Calculated properties

Formula  Symmetry  System  Functional  Remark  Result
In6 La1 Y2  P6/mmm, no. 191  neutral antisite Y on the In sublattice (Y(In)), 27-atom cell  mBEEF  -  density of states within about 0.4 eV of the Fermi level 0.450 states/eV per atom
La3 Pd1  Cmcm, no. 63  neutral Pd-site vacancy (V(Pd)), 24-atom cell  r2SCAN+SOC  -  density of states within about 0.4 eV of the Fermi level 1.325 states/eV per atom
Al4 Au2 Si1 Y1  P4/nmm, no. 129  neutral antisite Si on the Au sublattice (Si(Au)) (5-fold site), 32-atom cell  r2SCAN meta-GGA  -  density of states within about 0.4 eV of the Fermi level 0.269 states/eV per atom
Al3 Ru2  I4/mmm, no. 139  Pt replacing Ru (Pt(Ru)), 1 in 10  r2SCAN meta-GGA  -  density of states within about 0.4 eV of the Fermi level 0.214 states/eV per atom
Br6 Fr2 V1  Fm-3m, no. 225  Fe replacing vanadium (Fe(V)), 1 in 4  r2SCAN meta-GGA  doubtful: the average over energy may be far from the value at the Fermi level itself, and can even change the other way  density of states within about 0.4 eV of the Fermi level 0.545 states/eV per atom
Hf2Zr4CN5  Pmmm  neutral C-on-N antisite (site 2 of 3), 48-atom cell  N12  -  density of states within about 0.4 eV of the Fermi level 0.307 states/eV per atom
Mg1 O4 V2  I4₁/amd, no. 141  Cu replacing vanadium (Cu(V)), 1 in 8  HSE03  -  density of states within about 0.4 eV of the Fermi level 0.109 states/eV per atom; net spin moment of the cell 0.000 μB; largest spin moment on one atom 1.632 μB
Si5C3  P3m1  neutral Si vacancy (site 3 of 5), 32-atom cell  r2SCAN meta-GGA  -  density of states within about 0.4 eV of the Fermi level 0.098 states/eV per atom
Al8 Co1 Sc2  P4/mmm, no. 123  neutral Al interstitial (Alᵢ), 33-atom cell  r2SCAN+rVV10  -  density of states within about 0.4 eV of the Fermi level 0.344 states/eV per atom
Fe2NiPt  P4/mmm  -  DFT-LDA  -  density of states within about 0.4 eV of the Fermi level 0.876 states/eV per atom; spin polarisation near the Fermi level -20.95 %; largest spin moment on one atom 2.694 μB
Ag2 In1 S1 Se2  Cc, no. 9  -  HSE06 hybrid DFT  -  density of states within about 0.4 eV of the Fermi level 0.453 states/eV per atom
Ru2CoNi2Al3  R3m  neutral Ru vacancy (8-fold site), 32-atom cell  N12  -  density of states within about 0.4 eV of the Fermi level 0.796 states/eV per atom; spin polarisation near the Fermi level -37.98 %; net spin moment of the cell 8.497 μB; largest spin moment on one atom 1.503 μB
Sc4Ir3Ag  R-3m  neutral Ir-on-Ag antisite, 32-atom cell  r2SCAN meta-GGA  -  density of states within about 0.4 eV of the Fermi level 0.430 states/eV per atom
Cr2 O8 Sr1 Y1  I-4m2, no. 119  -  MGGAC  -  density of states within about 0.4 eV of the Fermi level 0.307 states/eV per atom; spin polarisation near the Fermi level 97.12 %; largest spin moment on one atom 0.524 μB
delta-AuSn  P63/mmc  Cu substituting for Au, 1 in 16  GGA-PBEsol  -  density of states within about 0.4 eV of the Fermi level 0.332 states/eV per atom
B1 columbium carbide  -  Mg replacing Nb (Mg(Nb)), 1 in 16  HSEsol  -  density of states within about 0.4 eV of the Fermi level 0.303 states/eV per atom
La1 Pt3 Sb1  I4mm, no. 107  neutral Sb interstitial (Sbᵢ), 25-atom cell  GGA-PBEsol  -  density of states within about 0.4 eV of the Fermi level 0.480 states/eV per atom
Ca1 Mg5 Sc4  P4/mmm, no. 123  Lu replacing Sc (Lu(Sc)) (next to 8 Mg and 6 Sc), 1 in 16  DFT-LDA  -  density of states within about 0.4 eV of the Fermi level 1.105 states/eV per atom
Pt2 Sc1 Zn3  P6/mmm, no. 191  neutral antisite Zn on the Pt sublattice (Zn(Pt)), 36-atom cell  HSE06 hybrid DFT  -  density of states within about 0.4 eV of the Fermi level 0.400 states/eV per atom
Ga6 Ru1 Sr2  P-3, no. 147  -  r2SCAN+SOC  -  density of states within about 0.4 eV of the Fermi level 0.407 states/eV per atom
Ca1 Mg2 Rh1  Pnma, no. 62  Al replacing Mg (Al(Mg)), 1 in 16  GGA-PBEsol  -  density of states within about 0.4 eV of the Fermi level 0.494 states/eV per atom
As1 Cu4 La1 P2  P4/nmm, no. 129  neutral Cu interstitial (Cuᵢ), 32-atom cell  HSE06 hybrid DFT  -  density of states within about 0.4 eV of the Fermi level 0.098 states/eV per atom
Mo3 Se8 Ta1  Imm2, no. 44  Nb replacing Mo (Nb(Mo)) (site 2 of 2), 1 in 6  r2SCAN+D3(BJ)  -  density of states within about 0.4 eV of the Fermi level 0.454 states/eV per atom
In1 Pd12 Sb3  P4/mmm, no. 123  Cd replacing Sb (Cd(Sb)) (site 1 of 2), 1 in 6  SOGGA  -  density of states within about 0.4 eV of the Fermi level 0.363 states/eV per atom